Computed values

Compound  Space group  System  Functional  Result
Co3NiGeSi3  R3, No. 146  +2% biaxial strain parallel to (0001), zero out-of-plane strain  DFT (PBEsol)  nearest-neighbor distance averaged over all atoms 2.339 Å; minimum first-shell distance around Co 2.324 Å; distance from cobalt to the furthest atom in its first coordination sphere 2.821 Å
wurtzite BP  P6_3mc, No. 186  +3% [11-20] uniaxial strain  RPBE  lowest zone-centre optic mode frequency (negative when imaginary) 210.4 cm^-1
MgNiTi2O6  R3  +2% biaxial strain in the (0001) plane, other dimensions held  SevenNet-l3i5+D3(BJ) (machine-learned potential)  E_strain 11.34 meV/atom; mean in-plane stress σ∥ (positive = tensile) 8.588 GPa
Hf4WC5  R-3m, No. 166  -  PW91  D(E) averaged from about 0.2 eV below to about 0.2 eV above EF 0.205 states/eV per atom
Ge5Si3  P3m1, No. 156  +1.6% [1-100] uniaxial strain  SCAN  theoretical lowest direct bandgap 0.349 eV
CdZn3O4  P3m1, No. 156  -  MACE-MPA-0 (machine-learned potential)  cell volume per atom 13.5 Å^3/atom
Pb2ZrTiO6  P4mm  -2.4% biaxial strain in the (110) plane  DFT (PBEsol)  out-of-plane strain normal to (110) 1.784 %
CaSn2CdO4  Pm, No. 6  -  DFT (PBE)  cell volume per atom 19.7 Å^3/atom
FePtNi6  P4/mmm, No. 123  -0.75% [001] uniaxial strain  DFT (PBE)  unit cell dimension a 3.616 Å; unit-cell parameter c 7.120 Å; theoretical density 10.76 g cm⁻³; nearest-neighbor distance averaged over all atoms 2.502 Å; minimum first-shell distance around Fe 2.483 Å; distance from iron to the furthest atom in its first coordination sphere 2.557 Å
Ga6Te3Se2S  -  sheet  DFT (PBE)  unit cell dimension a 3.962 Å; b 23.11 Å; nearest-neighbor distance averaged over all atoms 2.503 Å; thickness excluding van der Waals radii 5.203 Å; minimum first-shell distance around Se 2.489 Å; distance from selenium to the furthest atom in its first coordination sphere 2.541 Å
hcp Fe  P63/mmc  +3% uniaxial strain along [11-20]  EAM (force field)  E_strain 1.877 meV/atom; axial stress under uniaxial loading (tensile positive) 2.068 GPa
CoCu2Al  Immm  -  DFT (PBEsol)  distance from copper to the furthest atom in its first coordination sphere 2.892 Å